Simulation summary

According to r2SCAN meta-GGA, Li5Ni2Fe5O12 (C2) has a largest spin moment on one atom of 4.080 μB.
According to r2SCAN meta-GGA, rhombohedral Cr3Ag4CdO8 (R-3m) has a largest spin moment on one atom of 2.880 μB.
At the WC level, orthorhombic Fe2GaO4 (Imma) (+0.5% biaxial strain in the (100) plane) shows a largest spin moment on one atom of 3.639 μB.
According to DFT (PBE), trigonal ZrTiFeCo3 (P-3m1) has a largest spin moment on one atom of 1.920 μB.
At the HSE06 hybrid DFT level, hexagonal Ca6MnN5 (P6_3/mcm) (spins ferromagnetic) shows a largest spin moment on one atom of 2.023 μB.
At the DFT (PBEsol) level, CoP2O6 (C2/c) shows a largest spin moment on one atom of 2.630 μB.
According to SCAN, orthorhombic VNbO4 (Pbcn) has a largest spin moment on one atom of 1.716 μB.
At the DFT (PBEsol) level, hexagonal Sc2FeO3S (P-6m2) (spins alternating (10-10) planes) shows a largest spin moment on one atom of 3.024 μB and an energy relative to the ferromagnetic start of -266.5 meV per Fe atom.
At the DFT (PBEsol) level, rhombohedral BaNiSe2 (R-3m) (+2% biaxial strain in the (0001) plane, other dimensions held) shows a largest spin moment on one atom of 1.137 μB, an energy relative to the unstrained cell of 7.376 meV/atom and a mean in-plane stress, positive in tension of 2.488 GPa.
At the DFT-LDA level, CoCl2 (P-3m1) (on the lattice of CoBr2) shows a largest spin moment on one atom of 2.415 μB. As measured, unstrained CoCl2 (rhombohedral, R-3m) has an ordered moment of 3.1 μB (for Co, neutron diffraction).
At the r²SCAN+rVV10 level, L10 NiAu (spins alternating (001) planes) shows a largest spin moment on one atom of 0.002 μB.
At the DFT (PBE) level, a two-dimensional structure of iron thiophosphate shows a largest spin moment on one atom of 3.400 μB.